Simulation summary

compound, space group, case, theory, remark, result
β-gallium oxide, -, "pair made of zinc replacing gallium and an oxygen monovacancy, charge state -1, O site with 3 Ga neighbours at 1.84–1.94 Å and Ga site with 6 O neighbours at 1.94–2.07 Å", r²SCAN, such values missed their lab check, "initial-state O 1s core-level binding-energy shift relative to the perfect crystal, averaged over 2 atoms 3.6 Å from the defect center -0.51 eV; initial-state O 1s core-level binding-energy shift relative to the perfect crystal, averaged over 2 atoms 3.8 Å from the defect center -0.51 eV"
rhombohedral LaAlO3, R-3c, "Ca on La's site next to interstitial H, charge 0", r²SCAN, such values missed their lab check, "O 1s initial-state CLS (binding-energy scale, perfect-crystal reference) of one atom at a distance of 2.9 Å from the defect centre -0.15 eV; initial-state O 1s BE shift vs. pristine bulk (one atom at 3.0 Å from the defect center, lower-valued of 2 distinct environments there) -0.16 eV; initial-state O 1s core-level shift (CLS, binding-energy scale) from pristine bulk for one atom in the shell 3.0 Å from the defect center, higher in value of the shell's 2 site classes -0.10 eV; O 1s initial-state CLS (binding-energy scale, perfect-crystal reference) of one atom at a distance of 3.2 Å from the defect centre -0.06 eV; initial-state O 1s core-level binding-energy shift relative to the perfect crystal, averaged over 2 atoms 3.5 Å from the defect center -0.04 eV; O 1s initial-state CLS (binding-energy scale, perfect-crystal reference) of one atom at a distance of 3.7 Å from the defect centre 0.02 eV"
monoclinic ZrO2, P21/c, "N on O's site next to Sr on Zr's site, charge +3, on the O site with 3 Zr at 2.05 to 2.16 Å", r²SCAN, such values missed their lab check, "O 1s initial-state CLS (binding-energy scale, perfect-crystal reference) of one atom at a distance of 1.6 Å from the defect centre 4.46 eV; O 1s initial-state CLS (binding-energy scale, perfect-crystal reference) of one atom at a distance of 1.7 Å from the defect centre 4.50 eV; initial-state O 1s core-level binding energy shift relative to pristine bulk for an atom 2.9 Å from the defect center (3rd highest value among 3 inequivalent site types at that distance) 0.14 eV; initial-state ΔEB(O 1s) w.r.t. perfect crystal (one atom at r = 2.9 Å from defect center, 2nd highest value of 3 site types at this r) 0.22 eV; oxygen 1s initial-state core-level shift (CLS) in binding energy with respect to the pristine crystal, for the one atom with the highest value among 3 inequivalent types 2.9 Å from the center of the defect 0.95 eV; O 1s initial-state CLS (binding-energy scale, perfect-crystal reference) of one atom at a distance of 3.0 Å from the defect centre 0.78 eV"
monoclinic hafnium oxide, "P21/c, No. 14", "pair made of nitrogen replacing oxygen and a copper interstitial defect, net charge +2, at the O lattice position having 3 Hf atoms 2.04 to 2.14 Å away", r²SCAN, such values missed their lab check, "O 1s initial-state CLS (binding-energy scale, perfect-crystal reference) of one atom at a distance of 3.1 Å from the defect centre 0.42 eV; O 1s initial-state CLS (binding-energy scale, perfect-crystal reference) of one atom at a distance of 3.7 Å from the defect centre 0.44 eV; O 1s initial-state CLS (binding-energy scale, perfect-crystal reference) of one atom at a distance of 3.8 Å from the defect centre 0.56 eV; O 1s initial-state CLS (binding-energy scale, perfect-crystal reference) of one atom at a distance of 4.4 Å from the defect centre 0.61 eV; O 1s initial-state CLS (binding-energy scale, perfect-crystal reference) of one atom at a distance of 5.2 Å from the defect centre 0.58 eV"